{"formula": "monoclinic PoCl", "sg": "#12", "xc": "LDA+SOC", "remark": "doubtful: it includes the strain energy of another functional's geometry", "formation energy per atom [eV atom⁻¹]": -0.52}
{"formula": "rhombohedral Ba2LaSbO6", "sg": "#148", "xc": "DFT-PBEsol", "formation energy per atom [eV atom⁻¹]": -2.69}
{"formula": "monoclinic MgGaAlSe2Te2", "sg": "#5", "xc": "DFT-PBEsol", "formation energy per atom [eV atom⁻¹]": -0.66}
{"formula": "tetragonal Mg2Y2Au2AgZn", "sg": "#115", "xc": "PET-MAD-S 1.6 (machine-learned potential)", "formation energy per atom [eV atom⁻¹]": -0.58}
{"formula": "monoclinic LaAuS3", "sg": "#11", "xc": "SevenNet-l3i5+D3(BJ) (machine-learned potential)", "formation energy per atom [eV atom⁻¹]": -1.16}
{"formula": "monoclinic ordered CaMg0.5Cd1.5Sb2", "sg": "#8", "xc": "DFT-PBEsol", "formation energy per atom [eV atom⁻¹]": -0.52}
{"formula": "orthorhombic TaRuNiCu", "sg": "#47", "xc": "DFT-PBEsol", "formation energy per atom [eV atom⁻¹]": -0.22}
{"formula": "hexagonal Mo4AuC2As", "sg": "#187", "xc": "DFT-r2SCAN", "formation energy per atom [eV atom⁻¹]": -0.04}
{"formula": "tetragonal ordered Sn0.5Ge0.5As", "sg": "#122", "xc": "AM05", "formation energy per atom [eV atom⁻¹]": 0.14}
{"formula": "rhombohedral Cd2Hg5Te7", "sg": "#160", "xc": "DFT-PBEsol", "formation energy per atom [eV atom⁻¹]": -0.21}
{"formula": "hexagonal ordered Na0.5Li0.5S", "sg": "#187", "xc": "DFT (LDA)", "remark": "doubtful: this method may have relaxed the cell to another structure than the given one", "formation energy per atom [eV atom⁻¹]": -1.11}
{"formula": "orthorhombic Ca6NiPd2In3", "sg": "#65", "xc": "DFT (LDA)", "remark": "doubtful: it includes the strain energy of another functional's geometry", "formation energy per atom [eV atom⁻¹]": -0.46}
{"formula": "tetragonal Pt5AlGa", "sg": "#123", "xc": "optB88-vdW", "formation energy per atom [eV atom⁻¹]": -0.51}
{"formula": "Eu4SeTe3", "sg": "R-3m", "xc": "DFT-PBEsol", "formation energy per atom [eV atom⁻¹]": -1.80}
{"formula": "cubic BaF2", "sg": "Fm-3m", "case": "started as fluorite", "xc": "RPA@r2SCAN", "formation energy per atom [eV atom⁻¹]": -4.13, "measured": "formation enthalpy -1207.1 kJ/mol (298 K)"}
{"formula": "HfN", "sg": "P63/mmc", "xc": "rVV10", "formation energy per atom [eV atom⁻¹]": -1.75, "measured": "HfN (NaCl type, Fm-3m): formation enthalpy -369.4 kJ/mol"}
{"formula": "cubic SnSe2", "sg": "#227", "xc": "DFT-PBEsol", "formation energy per atom [eV atom⁻¹]": -0.34, "measured": "SnSe2 (P-3m1): formation enthalpy -124.7 kJ/mol (298 K)"}
{"formula": "tetragonal MoCuAl2", "sg": "#123", "xc": "SevenNet-l3i5 (machine-learned potential)", "formation energy per atom [eV atom⁻¹]": -0.23}
{"formula": "monoclinic La2CuAl3", "sg": "#8", "xc": "DFT-r2SCAN", "formation energy per atom [eV atom⁻¹]": -0.45}
{"formula": "tetragonal ordered Hf0.5Ti0.5Pd3Zn2", "sg": "#139", "xc": "DFT (LDA)", "remark": "doubtful: it includes the strain energy of another functional's geometry", "formation energy per atom [eV atom⁻¹]": -0.59}
{"formula": "cubic ordered CaSi0.5Ge0.5O3", "sg": "#225", "xc": "DFT-r2SCAN", "formation energy per atom [eV atom⁻¹]": -2.75}
{"formula": "cubic MgNbZn2", "sg": "#225", "xc": "MACE-MPA-0 (machine-learned potential)", "formation energy per atom [eV atom⁻¹]": 0.09}
{"formula": "tetragonal Na2MgSbH", "sg": "#123", "xc": "DFT-r2SCAN", "formation energy per atom [eV atom⁻¹]": -0.40}
{"formula": "trigonal Pd2AuInSn", "sg": "#156", "xc": "DFT-HSE06", "remark": "doubtful: it includes the strain energy of another functional's geometry", "formation energy per atom [eV atom⁻¹]": -0.53}
{"formula": "cubic Mg2LaAg", "sg": "#216", "xc": "optPBE-vdW", "formation energy per atom [eV atom⁻¹]": -0.20}
{"formula": "monoclinic CaGa2O4", "sg": "#4", "xc": "DFT-PBEsol", "formation energy per atom [eV atom⁻¹]": -2.28}
{"formula": "monoclinic Rb2Na3LiH6", "sg": "#5", "xc": "DFT-r2SCAN", "formation energy per atom [eV atom⁻¹]": -0.28}
{"formula": "ThCdNAs", "sg": "R-3m", "xc": "r2SCAN+rVV10", "formation energy per atom [eV atom⁻¹]": -1.25}
{"formula": "ζ′-Au5Sn", "xc": "optB88-vdW", "remark": "doubtful: it includes the strain energy of another functional's geometry", "formation energy per atom [eV atom⁻¹]": -0.03, "measured": "formation enthalpy -34.8 kJ/mol (ζ′, hcp)"}
{"formula": "monoclinic Ga2AlTe3", "sg": "#12", "xc": "rVV10", "formation energy per atom [eV atom⁻¹]": -0.36}
{"formula": "trigonal Mo3Rh2Pt", "sg": "#156", "xc": "SevenNet-l3i5 (machine-learned potential)", "formation energy per atom [eV atom⁻¹]": -0.07}
{"formula": "trigonal ZnLaNi2As2", "sg": "#164", "xc": "DFT-HSE06", "formation energy per atom [eV atom⁻¹]": -0.79}